First-principles data

[PBEsol] BSb, 2D sheet: calculated direct band gap = 0.326 eV